Crystal	Space group	System	Functional	Remark	Binding energy to the dislocation in charge state 0 (positive = attractive) [eV]
Ge (germanium)	Fd-3m	He_i at the 90° Shockley partial, Burgers vector 1/6⟨112⟩, line along ⟨110⟩, glide plane (111), core structure: glide set, with the single-period reconstruction, one defect per 16.1 Å of line	r2SCAN meta-GGA	this method missed its lab check in Si; the clean core has a lower form, which was corrected for	0.32